Computed values

ScPtGa (space group No. 62), Ti atom occupying a Sc lattice site, 1 in 8 by HSE06 -> ΔE_sub 0.9 eV
Sc2RuNi (space group Fm-3m), (110) surface, 8.9 Å film by HISS -> WF 3.9 eV
SnPt3S4Se4 (space group No. 8) by HSE12+SOC -> calculated band gap 0.9 eV
FeCoNi3 (space group No. 160), (11-20) surface plane, 6.1 Å film by PBEsol -> average nearest-neighbor distance 2.366 angstrom, slab thickness d between the centres of the outermost atoms 4.910 angstrom, shortest interatomic distance 2.314 angstrom
Hf3ZrS7Se (space group Pm), neutral S vacancy (site 1 of 7), 24-atom cell by r²SCAN+D3(BJ) (remark: doubtful) -> net magnetic moment of the simulation cell (spin only) 0.461 μ_B, largest single-site spin moment (m_max) 0.036 μ_B
Fe4PdNi5 (space group No. 47), (110) surface plane, 6.1 Å film by HSE06 -> calculated band gap 0.0 eV
LaVO4 (space group I41/a), (001) surface, 8.9 Å film by r2SCAN -> EA 3.7 eV
Ba2SrCl6 (space group No. 189), Se atom occupying a Cl lattice site (12-fold site), 1 in 36 by PBEsol -> ΔE_sub 3.5 eV
Ti4GaSiC2 (space group No. 187), Hg atom occupying a Ga lattice site, 1 in 4 by revTPSS (remark: doubtful: it includes the strain energy of another functional's geometry) -> ΔE_sub 0.9 eV
Cd2STe (space group Pmc21) by PBEsol -> volume 29 Å3/atom
KGeVCl6 (space group No. 149), (11-20) surface plane, 9.8 Å film by LDA (remark: doubtful: it includes the strain energy of another functional's geometry) -> surface formation energy 0.2 J/m²
U2PN2 (space group No. 164), As atom occupying a P lattice site, 1 in 6 by LDA -> D(E) averaged from about 0.4 eV below to about 0.4 eV above EF 1.849 states/eV per atom, degree of spin polarisation around EF 22.21 %, net magnetic moment of the simulation cell (spin only) 6.957 μ_B, largest single-site spin moment (m_max) 0.453 μ_B